Computed values

r²SCAN+rVV10 predicts that the neutral Sr vacancy (V_Sr) in SrPt3Si2 (strontium platinum silicide) (space group P6_3/mmc) (36-atom cell, from the pure elements) (remark: doubtful: it includes the strain energy of another functional's geometry) has a defect formation enthalpy ΔHf of 4.39 eV.

PET-OMat-S (machine-learned potential) gives Hf5Sn3B4N4 (space group Cm) a K0 of 106 GPa.

DFT-HSE06 predicts that the (010) surface of Ti-Mo compound Ti3Mo5 (space group C2/m) (11.2 Å film) has a theoretical bandgap energy of 0.00 eV.

DFT-HSE06 gives the Zn-Ga compound Zn2Ga (space group I4/mmm) an electronic DOS in a window of about ±0.4 eV centered on the Fermi energy of 0.226 states/eV per atom.

AM05 predicts that the neutral Hf vacancy (V_Hf) in Hf-Ti-Zn-Ga compound HfTiZnGa (space group I-4m2) (32-atom cell) has an electronic DOS in a window of about ±0.4 eV centered on the Fermi energy of 0.792 states/eV per atom.

DFT-r2SCAN gives As incorporated on the N sublattice (As_N) in antiperovskite copper palladium nitride (1 in 7) a substitutional energy of 1.05 eV.

DFT (LDA) predicts that a (110) film of RuPtP (about 8 Å thick) has an electron work function of 5.15 eV.

DFT-HSE06 gives the (100) surface of B19 MoRh (space group Pmma) (6.6 Å film) an electron work function of 4.84 eV.